With DFT-PBEsol, we obtain for tetragonal Sc$_6$InSn (space group P4/mmm) an intrinsic resistivity at 300 K of 43 μΩ·cm.
Calculations on B2 GdAg with DFT-PBEsol yield an intrinsic resistivity at 300 K of 23 μΩ·cm.
Calculations on tetragonal GdZrSb (space group I4/mmm) with DFT-PBEsol yield an intrinsic resistivity at 300 K of 45 μΩ·cm.